Simulation summary

## tetragonal Ba<sub>2</sub>LaPt [P4/nmm, No. 129]
DFT-r2SCAN results
average Bader volume per Ba atom: 59.6 Å^3
average Bader volume per La atom: 26.7 Å^3
average Bader volume per Pt atom: 36.8 Å^3

## tetragonal ZnNiGeO<sub>4</sub> [P4<sub>1</sub>22, No. 91]
r2SCAN+U results
average Bader volume per Zn atom: 10.6 Å^3
average Bader volume per Ni atom: 8.6 Å^3
average Bader volume per Ge atom: 6.1 Å^3
average Bader volume per O atom: 11.5 Å^3

## Ba2Au5Si2 [P4/mmm]
DFT-r2SCAN results
average Bader volume per Ba atom: 27.6 Å^3
average Bader volume per Au atom: 30.9 Å^3
average Bader volume per Si atom: 14.4 Å^3

## tetragonal Sc<sub>2</sub>TaRu<sub>5</sub>Si<sub>2</sub> [P4/mbm, No. 127]
DFT-r2SCAN results
average Bader volume per Sc atom: 10.5 Å^3
average Bader volume per Ta atom: 13.6 Å^3
average Bader volume per Ru atom: 19.5 Å^3
average Bader volume per Si atom: 10.2 Å^3

## Ag2GeSbSe4 [Pmn21]
r2SCAN+rVV10 results
average Bader volume per Ag atom: 18.7 Å^3
average Bader volume per Ge atom: 17.8 Å^3
average Bader volume per Sb atom: 21.5 Å^3
average Bader volume per Se atom: 25.2 Å^3

## cubic Cs<sub>3</sub>TeO<sub>4</sub>Cl [P-43m, No. 215]
r2SCAN+rVV10 results
average Bader volume per Cs atom: 39.0 Å^3
average Bader volume per Te atom: 14.4 Å^3
average Bader volume per Cl atom: 31.0 Å^3
average Bader volume per O atom: 22.5 Å^3

## Ti6C3ON2 [C2/m]
DFT-r2SCAN results
average Bader volume per Ti atom: 7.8 Å^3
average Bader volume per C atom: 12.2 Å^3
average Bader volume per O atom: 11.0 Å^3
average Bader volume per N atom: 11.7 Å^3

## Ca2FeRh2 [Immm]
DFT-r2SCAN results
average Bader volume per Ca atom: 13.9 Å^3
average Bader volume per Fe atom: 18.5 Å^3
average Bader volume per Rh atom: 26.7 Å^3